Calculated properties

Q: What does DFT (PBEsol) give for substitutional P on the S site (P_S) (site 1 of 2) in monoclinic CdCu₂SiS₃Te (space group Cm) (1 out of 12)?
A: The substitution energy is 1.2 eV.

Q: What does DFT (r2SCAN) give for substitutional Nb on the vanadium site (Nb_V) in tetragonal RhIr₆V (space group P4/mmm) (1 out of 4)?
A: The substitution energy is -0.2 eV.

Q: What does hybrid DFT (HSE06) give for substitutional Pd on the Cu site (Pd_Cu) in tetragonal CuRu₂Ti₃ (space group P4/mmm) (1 out of 4)?
A: The substitution energy is -1.3 eV.

Q: What does hybrid DFT (HSE06) give for substitutional Ni on the Cr site (Ni_Cr) in tetragonal CrV₇ (space group I4/mmm) (1 out of 4)?
A: The substitution energy is -1.8 eV.

Q: What does DFT (r2SCAN) give for substitutional Pd on the Co site (Pd_Co) in cubic GaCoIrV (space group F4̄3m) (1 out of 8)?
A: The substitution energy is 0.3 eV.

Q: What does r2SCAN+rVV10 give for substitutional Co on the Cu site (Co_Cu) in cubic Cu₄PdSb (space group F4̄3m) (1 out of 16) (remark: doubtful: it includes the strain energy of another functional's geometry)?
A: The substitution energy is 0.6 eV.

Task: estimate the DFT (LDA) result for In substituting for Ga (site 1 of 4) in Ga2AlAsSb2 (space group Pm) (1 in 8) (remark: doubtful: it includes the strain energy of another functional's geometry).
Answer: substitution energy 0.4 eV

Q: What does DFT (r2SCAN) give for Nb substituting for Zr in Hf3ZrRh2 (space group P4mm) (1 in 4)?
A: The substitution energy is 0.4 eV.

Task: estimate the DFT (LDA) result for substitutional Ge on the Sn site (Ge_Sn) in orthorhombic SnCd₂O₄ (space group Pbam) (1 out of 4).
Answer: substitution energy 0.1 eV

Q: What does DFT (PBEsol) give for Hf substituting for Ti in TiRh4Zn2Al (space group P4/mmm) (1 in 4)?
A: The substitution energy is -0.1 eV.

Task: estimate the MS-PBEl result for Bi substituting for V (next to 6 Se) in Hf3V2Se9Te (space group P3m1) (1 in 6) (remark: doubtful: it includes the strain energy of another functional's geometry).
Answer: substitution energy 1.5 eV

Q: What does DFT (PBEsol) give for Hf substituting for Y in YRh2GaSi (space group P4/nmm) (1 in 8) (remark: doubtful)?
A: The substitution energy is 0.8 eV.

Q: What does DFT (r2SCAN) give for substitutional Re on the W site (Re_W) in tetragonal W₂B (space group I4/mcm) (1 out of 16)?
A: The substitution energy is 0.1 eV.

Q: What does DFT (r2SCAN) give for substitutional Al on the Ta site (Al_Ta) in monoclinic TaTe₄ (space group C2/c) (1 out of 6) (remark: doubtful)?
A: The substitution energy is 1.3 eV.

Task: estimate the PET-OMat-S (machine-learned potential) result for substitutional N on the Ge site (N_Ge) in rhombohedral GeSi₁₁ (space group R3) (1 out of 4).
Answer: substitution energy 1.0 eV

Q: What does r2SCAN+SOC give for substitutional Rh on the Al site (Rh_Al) in purple plague (Al₂Au) (1 out of 32) (remark: doubtful: it includes the strain energy of another functional's geometry)?
A: The substitution energy is 1.1 eV.